First-principles data

Calculations on the reaction cyclo[CH(SiI3)CHCHCHCH]* → cyclo[CH(SiI2)CHCHCHCH]* + I* on CsCl-type RuSi(110) with non-spin-polarized r2SCAN+rVV10//rev-vdW-DF2 (remark: the same calculation in rev-vdW-DF2 missed its lab check; these minima needn't be the lowest) yield a forward barrier from the local minimum just before the transition state of 0.084 eV and a reverse barrier from the local minimum just after the transition state of 0.255 eV. With non-spin-polarized r2SCAN+rVV10//rev-vdW-DF2, we obtain for the surface reaction Al(CH3)ClI(ads) → AlClI(ads) + CH3(ads) on Al3Sc(111) (remark: the same calculation in rev-vdW-DF2 missed its lab check; these minima needn't be the lowest) a forward barrier from the local minimum just before the transition state of 0.726 eV and a reverse barrier from the local minimum just after the transition state of 0.582 eV. With non-spin-polarized r2SCAN+rVV10//rev-vdW-DF2, we obtain for CHC(O)CHC(C)O* dissociation to CC(O)CHC(C)O* + H* at the (111) surface of molybdenum (remark: the same calculation in rev-vdW-DF2 missed its lab check; these minima needn't be the lowest) a forward barrier from the local minimum just before the transition state of 0.018 eV and a reverse barrier from the local minimum just after the transition state of 0.889 eV. With non-spin-polarized r2SCAN+rVV10//rev-vdW-DF2, we obtain for the reaction CH3CHCH2* → CH2CHCH2* + H* on MnP-type RhSi(011) (remark: the same calculation in rev-vdW-DF2 missed its lab check; these minima needn't be the lowest) a forward barrier from the local minimum just before the transition state of 0.217 eV and a reverse barrier from the local minimum just after the transition state of 0.396 eV. With non-spin-polarized r2SCAN+rVV10//rev-vdW-DF2, we obtain for the surface reaction AlH(CH3)2Br(ads) → AlH(CH3)Br(ads) + CH3(ads) on Al3Ta(110) (remark: the same calculation in rev-vdW-DF2 missed its lab check; these minima needn't be the lowest) a forward barrier from the local minimum just before the transition state of 0.057 eV and a reverse barrier from the local minimum just after the transition state of 0.045 eV. Calculations on the HCHO* → CH2* + O* reaction on RuAl(100) with non-spin-polarized r2SCAN+rVV10//rev-vdW-DF2 (remark: the same calculation in rev-vdW-DF2 missed its lab check; these minima needn't be the lowest) yield a forward barrier from the local minimum just before the transition state of 0.868 eV and a reverse barrier from the local minimum just after the transition state of 1.395 eV. Calculations on the reaction cyclo[CCHCHCHCHCH]* → cyclo[CCCHCHCHCH]* + H* on Al3Ti(110) with non-spin-polarized r2SCAN+rVV10//rev-vdW-DF2 in VASP (remark: the same calculation in rev-vdW-DF2 missed its lab check; these minima needn't be the lowest) yield a forward barrier from the local minimum just before the transition state of 0.891 eV and a reverse barrier from the local minimum just after the transition state of 0.600 eV. With non-spin-polarized r2SCAN+rVV10//rev-vdW-DF2, we obtain for CH3N* dissociation to CH3* + N* at the (110) surface of tungsten (remark: the same calculation in rev-vdW-DF2 missed its lab check; these minima needn't be the lowest) a forward barrier from the local minimum just before the transition state of 1.666 eV and a reverse barrier from the local minimum just after the transition state of 2.192 eV. Calculations on the reaction CH2NH2* → CH2* + NH2* on θ-CuAl2(001) with non-spin-polarized r2SCAN+rVV10//rev-vdW-DF2 (remark: the same calculation in rev-vdW-DF2 missed its lab check; these minima needn't be the lowest) yield a forward barrier from the local minimum just before the transition state of 1.264 eV and a reverse barrier from the local minimum just after the transition state of 2.393 eV. Calculations on the Al(CH3)F2* → Al(CH3)F* + F* reaction on IrAl(110) with non-spin-polarized r2SCAN+rVV10//rev-vdW-DF2 (remark: the same calculation in rev-vdW-DF2 missed its lab check; these minima needn't be the lowest) yield a forward barrier from the local minimum just before the transition state of 0.784 eV and a reverse barrier from the local minimum just after the transition state of 0.028 eV. With non-spin-polarized r2SCAN+rVV10//rev-vdW-DF2 in VASP, we obtain for the reaction Ti(N(CH3)2)2Cl2* + H* → Ti(N(CH3)2)2Cl* + HCl* on C54-TiSi2(111) (remark: the same calculation in rev-vdW-DF2 missed its lab check; these minima needn't be the lowest) a forward barrier from the local minimum just before the transition state of 1.928 eV and a reverse barrier from the local minimum just after the transition state of 0.462 eV. Calculations on the reaction Ti(NH)F4* → Ti(NH)F3* + F* on TiN(100) with non-spin-polarized r2SCAN+rVV10//rev-vdW-DF2 (remark: the same calculation in rev-vdW-DF2 missed its lab check; these minima needn't be the lowest) yield a forward barrier from the local minimum just before the transition state of 1.334 eV and a reverse barrier from the local minimum just after the transition state of 0.793 eV. With non-spin-polarized r2SCAN+rVV10//rev-vdW-DF2, we obtain for the reaction Ni(dmap)* → Ni(CH3N(CH3)CH2C(CH3)O)* + H* on NiSi(111) (dmap: 1-dimethylamino-2-propoxide) (remark: the same calculation in rev-vdW-DF2 missed its lab check; these minima needn't be the lowest) a forward barrier from the local minimum just before the transition state of 1.313 eV and a reverse barrier from the local minimum just after the transition state of 0.083 eV. Calculations on CCCC_ad → 2 C2_ad on Rh(111) with non-spin-polarized r2SCAN+rVV10//rev-vdW-DF2 (remark: the same calculation in rev-vdW-DF2 missed its lab check; these minima needn't be the lowest) yield a forward barrier from the local minimum just before the transition state of 1.588 eV and a reverse barrier from the local minimum just after the transition state of 1.480 eV. With non-spin-polarized r2SCAN+rVV10//rev-vdW-DF2, we obtain for the SiH3Br* → SiH2Br* + H* reaction on HfSi(210) (remark: the same calculation in rev-vdW-DF2 missed its lab check; these minima needn't be the lowest) a forward barrier from the local minimum just before the transition state of 0.164 eV and a reverse barrier from the local minimum just after the transition state of 0.366 eV. With non-spin-polarized r2SCAN+rVV10//rev-vdW-DF2, we obtain for the reaction CCHCH2CCCH2CH2CHO* → CCHCH2CCCH2CH2CO* + H* on Ir(211) (remark: the same calculation in rev-vdW-DF2 missed its lab check; these minima needn't be the lowest) a forward barrier from the local minimum just before the transition state of 0.345 eV and a reverse barrier from the local minimum just after the transition state of 0.521 eV. Calculations on the reaction Al(N(CH3)2)2Cl* → Al(N(CH3)2)Cl* + N(CH3)2* on RhAl(110) with non-spin-polarized r2SCAN+rVV10//rev-vdW-DF2 (remark: the same calculation in rev-vdW-DF2 missed its lab check; these minima needn't be the lowest) yield a forward barrier from the local minimum just before the transition state of 0.700 eV and a reverse barrier from the local minimum just after the transition state of 0.582 eV. Calculations on the reaction Al(CH3CH(CH3)O)(CH3)2* → Al(CH3)2* + CH3CH(CH3)O* on γ-TiAl(110) with non-spin-polarized r2SCAN+rVV10//rev-vdW-DF2 (remark: the same calculation in rev-vdW-DF2 missed its lab check; these minima needn't be the lowest) yield a forward barrier from the local minimum just before the transition state of 0.842 eV and a reverse barrier from the local minimum just after the transition state of 0.536 eV. Calculations on the reaction Ti(N(CH3)2)* → Ti(CH3NCH2)* + H* on TiSi(210) with non-spin-polarized r2SCAN+rVV10//rev-vdW-DF2 (remark: the same calculation in rev-vdW-DF2 missed its lab check; these minima needn't be the lowest) yield a forward barrier from the local minimum just before the transition state of 0.758 eV and a reverse barrier from the local minimum just after the transition state of 0.781 eV. With non-spin-polarized r2SCAN+rVV10//rev-vdW-DF2, we obtain for the reaction Mo(NH2)F3* + H* → Mo(NH2)F2* + HF* on β-Mo2N(001) (remark: the same calculation in rev-vdW-DF2 missed its lab check; these minima needn't be the lowest) a forward barrier from the local minimum just before the transition state of 1.882 eV and a reverse barrier from the local minimum just after the transition state of 0.310 eV. With non-spin-polarized r2SCAN+rVV10//rev-vdW-DF2, we obtain for the reaction Ni(tmeda)* → Ni(CH3N(CH2)CH2CH2N(CH3)CH3)* + H* on NiAl(110) (tmeda: tetramethylethylenediamine) (remark: the same calculation in rev-vdW-DF2 missed its lab check; these minima needn't be the lowest) a forward barrier from the local minimum just before the transition state of 0.904 eV and a reverse barrier from the local minimum just after the transition state of 0.186 eV. Calculations on the SiF3I* → SiF3* + I* reaction on CoSi(100) with non-spin-polarized r2SCAN+rVV10//rev-vdW-DF2 (remark: the same calculation in rev-vdW-DF2 missed its lab check; these minima needn't be the lowest) yield a forward barrier from the local minimum just before the transition state of 0.225 eV and a reverse barrier from the local minimum just after the transition state of 0.915 eV. Calculations on the reaction SiHCl2* → SiCl2* + H* on tetragonal WSi2(112) with non-spin-polarized r2SCAN+rVV10//rev-vdW-DF2 in VASP (remark: the same calculation in rev-vdW-DF2 missed its lab check; these minima needn't be the lowest) yield a forward barrier from the local minimum just before the transition state of 0.589 eV and a reverse barrier from the local minimum just after the transition state of 0.841 eV. Calculations on the reaction CH3N(CH3)CHCHN(CH3)CH3* → CH3N(CH2)CHCHN(CH3)CH3* + H* on δ-Ni2Si(100) with non-spin-polarized r2SCAN+rVV10//rev-vdW-DF2 in VASP (remark: the same calculation in rev-vdW-DF2 missed its lab check; these minima needn't be the lowest) yield a forward barrier from the local minimum just before the transition state of 0.455 eV and a reverse barrier from the local minimum just after the transition state of 0.519 eV.